a-InGaZnO4 (cooling rate 3 K/ps), O atom (bonded to 2 In and 1 Ga; 3.37 Å from the defect) at an O vacancy holding one H (charge -1; as H on metal; the missing O was bonded to 2 In and 1 Zn; nearest metals In at 1.8 Å, In at 1.9 Å, Zn at 2.2 Å, Ga at 3.3 Å and Zn at 3.5 Å) by HSE06 on r2SCAN geometries (remark: such values missed their lab check; a learned potential made the glass; it may ionize in a larger cell; metals trap two of the electrons, and in HSE06 such forms are almost never as stable as charge +1) → ¹⁷O C_Q 5.86 MHz
amorphous phase of In-Ga-Zn-O with 2:3:1 cation stoichiometry, O atom (bonded to 2 Ga and 2 Zn at 1.85 to 2.19 Å), defect-free, quenched sample 4 by LAK on r2SCAN geometries (remark: such values missed their lab check; a learned potential made the glass) → ¹⁷O C_Q -2.01 MHz
a-InZnO (In:Zn = 2:1), O atom (bonded to 3 In and 1 Zn; 3.19 Å from the defect) at an O vacancy (charge 0; the missing O was bonded to 3 In and 1 Zn; nearest metals In at 2.0 Å, In at 2.1 Å, In at 2.5 Å, Zn at 2.8 Å and In at 3.0 Å) by HSE06 on r2SCAN geometries (remark: such values missed their lab check; a learned potential made the glass; it may ionize in a larger cell) → ¹⁷O C_Q 2.04 MHz
amorphous phase of In-Ga-Zn-O with 3:2:1 cation stoichiometry, O atom (bonded to 2 In and 1 Ga; 3.76 Å from the defect) at interstitial H (charge +1; as a hydroxyl; nearest metals In at 2.5 Å, In at 2.5 Å, In at 2.6 Å, In at 3.1 Å and Ga at 3.3 Å) by HSE06 on r2SCAN geometries (remark: such values missed their lab check; a learned potential made the glass) → ¹⁷O C_Q 4.71 MHz
a-InGaO (In:Ga = 1:2), O atom (bonded to 1 In and 2 Ga; to 1 In and 3 Ga without the defect; 2.28 Å from the defect) at an O vacancy (charge +2; the missing O was bonded to 3 In and 1 Ga; nearest metals Ga at 2.3 Å, In at 2.3 Å, In at 2.4 Å, In at 2.7 Å and Ga at 2.9 Å) by r²SCAN (remark: such values missed their lab check; a learned potential made the glass) → ¹⁷O C_Q 6.48 MHz, quadrupolar asymmetry parameter ηQ 0.58
a-InZnO (In:Zn = 1:2), O atom (bonded to 2 In and 2 Zn at 1.97 to 2.25 Å) (the higher in coupling of 2 such), defect-free, quenched sample 4 by LAK on r2SCAN geometries (remark: such values missed their lab check; a learned potential made the glass) → ¹⁷O C_Q -3.01 MHz
amorphous phase of In-Ga-Zn-O with 1:2:1 cation stoichiometry, O atom (bonded to 1 In and 2 Ga at 1.85 to 2.23 Å), defect-free, quenched sample 6 by r2SCAN with semicore states (remark: such values missed their lab check; a learned potential made the glass) → ¹⁷O C_Q -3.82 MHz
amorphous In-Ga-Zn oxide (In:Ga:Zn = 1:3:6), O atom (bonded to 1 In, 1 Ga and 2 Zn; 3.75 Å from the defect) at interstitial H (charge -1; as a hydroxyl; nearest metals Zn at 2.5 Å, Zn at 2.6 Å, In at 2.7 Å, In at 2.8 Å and In at 3.1 Å) by HSE06 on r2SCAN geometries (remark: such values missed their lab check; a learned potential made the glass; metals trap two of the electrons, and in HSE06 such forms are almost never as stable as charge +1) → ¹⁷O C_Q -1.65 MHz
a-InGaO (In:Ga = 1:5), O atom (bonded to 3 Ga at 1.88 to 1.98 Å), defect-free, quenched sample 6 by LAK on r2SCAN geometries (remark: such values missed their lab check; a learned potential made the glass) → ¹⁷O C_Q 6.23 MHz
amorphous-phase Ga2O3, O atom (bonded to 3 Ga at 1.87 to 1.97 Å), defect-free, quenched sample 5 by r2SCAN with semicore states (remark: such values missed their lab check; a learned potential made the glass) → ¹⁷O C_Q 5.18 MHz
amorphous phase of In-Ga-Zn-O with 2:1:2 cation stoichiometry, O atom (bonded to 1 In, 2 Ga and 1 Zn at 1.88 to 2.29 Å), defect-free, quenched sample 5 by r2SCAN with semicore states (remark: such values missed their lab check; a learned potential made the glass) → ¹⁷O C_Q 1.29 MHz
amorphous phase of In-Ga-Zn-O with 3:1:1 cation stoichiometry, O atom (bonded to 3 In and 1 Ga; 3.48 Å from the defect) at interstitial H (charge -1; as a hydroxyl; nearest metals Ga at 2.4 Å, Zn at 2.5 Å, In at 2.6 Å, In at 2.8 Å and In at 2.9 Å) by r²SCAN (remark: such values missed their lab check; a learned potential made the glass; it may ionize in a larger cell; metals trap two of the electrons, and in HSE06 such forms are almost never as stable as charge +1; includes a lasting rearrangement of the glass; the sign means little, as η is near 1) → ¹⁷O C_Q -1.57 MHz, quadrupolar asymmetry parameter ηQ 0.94
a-InZnO (In:Zn = 1:3), O atom (of a hydroxyl; neighbours Zn at 1.99 Å (which has 4 O), In at 2.35 Å (6 O), Zn at 2.42 Å (5 O); H at 0.968 Å; 0.97 Å from the defect) at interstitial H (charge -1; as a hydroxyl; nearest metals Zn at 2.4 Å, Zn at 2.7 Å, Zn at 2.7 Å, In at 2.8 Å and In at 2.9 Å) by LAK on r2SCAN geometries (remark: such values missed their lab check; a learned potential made the glass; it may ionize in a larger cell; metals trap two of the electrons, and in HSE06 such forms are almost never as stable as charge +1; includes a lasting rearrangement of the glass) → ¹⁷O C_Q -7.55 MHz, quadrupolar asymmetry parameter ηQ 0.39
a-InGaO (In:Ga = 1:1), O atom (bonded to 1 In and 2 Ga at 1.82 to 2.16 Å), defect-free, quenched sample 5 by LAK on r2SCAN geometries (remark: such values missed their lab check; a learned potential made the glass) → ¹⁷O C_Q 3.26 MHz
a-GaZnO (Ga:Zn = 5:1), O atom (bonded to 2 Ga and 1 Zn; 2.53 Å from the defect) at interstitial H (charge +1; as a hydroxyl; nearest metals Ga at 2.3 Å, Zn at 2.3 Å, Ga at 2.6 Å, Ga at 2.7 Å and Ga at 2.8 Å) by HSE06 on r2SCAN geometries (remark: such values missed their lab check; a learned potential made the glass; includes a lasting rearrangement of the glass) → ¹⁷O C_Q 6.02 MHz
amorphous phase of In-Ga-Zn-O with 1:4:1 cation stoichiometry, O atom (bonded to 1 In and 2 Ga; to 2 In and 2 Ga without the defect; 2.36 Å from the defect) at interstitial H (charge -1; as a hydroxyl; nearest metals Ga at 2.5 Å, Zn at 2.7 Å, In at 2.7 Å, Ga at 3.0 Å and In at 3.0 Å) by r²SCAN (remark: such values missed their lab check; a learned potential made the glass; it may ionize in a larger cell; metals trap two of the electrons, and in HSE06 such forms are almost never as stable as charge +1; includes a lasting rearrangement of the glass) → ¹⁷O C_Q 4.93 MHz, quadrupolar asymmetry parameter ηQ 0.70